First-principles data

At the r2SCAN level, NbScLaNaO₆ (No. 12) ([100] axis strained by +3%, remaining dimensions unchanged) (remark: doubtful) shows a mean electron effective mass of 0.91 m_e.
According to PET-MAD-S 1.6 (machine-learned potential), α-titanium (applied [0001]–[11̄00] shear of +5.4%) (remark: without LO-TO splitting) has a highest zone-center phonon frequency of 192 cm-1.